Simulation summary

At the rev-vdW-DF2 level, the dissociation step *CCHC → *CHC + *C on the (111) facet of Ir shows a C–C separation in the transition state of the bond undergoing scission of 2.21 angstrom, a modulus of the imaginary harmonic frequency of the transition structure on a rigid slab of 326 cm-1, a Bader charge on the adsorbate in the transition state (net) of -0.74 e and an E$_{ZPE}$(TS) − E$_{ZPE}$(IS) of -0.10 eV.
At the rev-vdW-DF2 level, the dissociation step *CH$_2$C(C)CC → *CH$_2$CCC + *C on the (0001) facet of Ru shows a C–C separation in the transition state of the bond undergoing scission of 1.91 angstrom, a modulus of the imaginary harmonic frequency of the transition structure on a rigid slab of 351 cm-1, a Bader charge on the adsorbate in the transition state (net) of -1.19 e and an E$_{ZPE}$(TS) − E$_{ZPE}$(IS) of -0.09 eV.
According to rev-vdW-DF2, the reaction C2* → 2 C* on Mo(110) precovered with 10.7 O per nm² (1.12 nm² cell) (remark: the layer has a lower arrangement that the search missed; the layer rearranges into a higher form than its reference, and a lower one may exist) has a C–C separation in the transition state of the bond undergoing scission of 1.96 angstrom, a modulus of the imaginary harmonic frequency of the transition structure on a rigid slab of 303 cm-1, a Bader charge on the adsorbate in the transition state (net) of -1.97 e and an E$_{ZPE}$(TS) − E$_{ZPE}$(IS) of -0.06 eV.
At the rev-vdW-DF2 level, C$_2$H$_2$* → 2 CH* on B-precovered Rh(111) (23.8 B/nm²) (1.01 nm² surface supercell) (remark: the layer has a lower arrangement that the search missed; the surface itself rearranges; counts from the reactant's rearranged layer; the top may be too high, as its layer is in a higher form than the reactant's) shows a C–C separation in the transition state of the bond undergoing scission of 2.15 angstrom, a modulus of the imaginary harmonic frequency of the transition structure on a rigid slab of 211 cm-1, a Bader charge on the adsorbate in the transition state (net) of -2.26 e and an E$_{ZPE}$(TS) − E$_{ZPE}$(IS) of -0.07 eV.